DFT results

* clean Ru(0001) surface, reaction [C3H5O]* + Ru(tmm)(CO)3 → [C3H5O]Ru(tmm)(CO)2* + CO (Ru(tmm)(CO)3 = tricarbonyl(trimethylenemethane)ruthenium) at a full inhibitor layer of acetone (bound by acetone → C3H5O* + ½ H2; 4.4 per nm²), less one molecule per cell,, 1.57 nm² supercell: optB88-vdW//r2SCAN+rVV10 (remark: not checked against measurements; a product has no bond to the surface, and might desorb) reaction energy (from the separated reactants to the adsorbed products) -0.48 eV, reaction energy (from the separated reactants to the separated products) 1.09 eV
* amorphous HfO2 surface bearing 6.7 OH groups per nm², reaction C8H18O3P* + H2O → OctPO3H2 + OH* at a full inhibitor layer of octylphosphonic acid (bound by OctPO3H2 + OH* → PC8H17O3* + H* + H2O; 5.0 per nm²), 1.19 nm² supercell: HSE06-D3(BJ)//r2SCAN+rVV10 (remark: r2SCAN+rVV10 missed its lab check on layers' densities and losses; one patch of a glass that a learned potential made; other bonds change too) reaction energy (from the separated reactants to the adsorbed products) 0.41 eV, reaction energy (from the separated reactants to the separated products) 1.80 eV, desorption energy of the gaseous product 1.40 eV
* (110) face of molybdenum with a half monolayer of atomic oxygen adsorbed in threefold hollow positions (2×1 periodicity), reaction RuCp2 → C10H9Ru* + H* (by C-H scission, with the H going to the surface's O; RuCp2 = bis(cyclopentadienyl)ruthenium), 1.12 nm² supercell: RPBE//r2SCAN+rVV10 (remark: not checked against measurements) reaction energy (from the separated reactants to the adsorbed products) 1.20 eV
* Ge(100)-(2×1):H with one H per dimer atom, reaction Ru(tmm)(CO)3 → Ru(tmm)(CO)2* + CO (Ru(tmm)(CO)3 = tricarbonyl(trimethylenemethane)ruthenium), 1.28 nm² supercell: rev-vdW-DF2//r2SCAN+rVV10 (remark: not checked against measurements) reaction energy (from the separated reactants to the adsorbed products) 0.46 eV, reaction energy (from the separated reactants to the separated products) 0.56 eV, desorption energy of the gaseous product 0.09 eV
* clean W(110) surface, reaction [C4H9S]* + HfI4 → I* + [C4H9S]HfI3 at a full inhibitor layer of butanethiol (bound by BuSH → C4H9S* + ½ H2; 6.1 per nm²), less one molecule per cell,, 1.48 nm² supercell: rev-vdW-DF2//r2SCAN+rVV10 (remark: not checked against measurements; the reference layer relaxed to a lower form) reaction energy (from the separated reactants to the adsorbed products) 0.11 eV, reaction energy (from the separated reactants to the separated products) 1.05 eV
* disordered RuO2 on Ru(0001) with an OH density of 3.8 nm⁻² (ruthenium native-oxide model), reaction O-H* + MoO2Br2 → O-MoO2Br* + HBr, 1.57 nm² supercell: RPBE//r2SCAN+rVV10 (remark: not checked against measurements; its electronic state is in doubt; one patch of a glass that a learned potential made; the product isn't quite the equation's) reaction energy (from the separated reactants to the adsorbed products) 0.74 eV, reaction energy (from the separated reactants to the separated products) 0.74 eV
* Si0.5Ge0.5(100) with OH on each dimer's Si and H on its Ge, on alternate sides of the row, reaction O-H* + RuO4 → O-RuO3(OH)*, 1.22 nm² supercell: rev-vdW-DF2//r2SCAN+rVV10 (remark: not checked against measurements; one random arrangement of the alloy) reaction energy (from the separated reactants to the adsorbed products) -0.66 eV
* (2×1)-reconstructed Si(100) with each dimer capped by one NH2 and one H (NH2 groups all on the same side of the row), reaction Si-H* + HfCl4 → Si-HfCl3* + HCl, 1.18 nm² supercell: r2SCAN+rVV10 (remark: not checked against measurements) reaction energy (from the separated reactants to the adsorbed products) 0.40 eV, reaction energy (from the separated reactants to the separated products) 0.77 eV, reaction energy (from the separated reactants to the separated products, with the surface annealed) 0.63 eV, desorption energy of the gaseous product 0.37 eV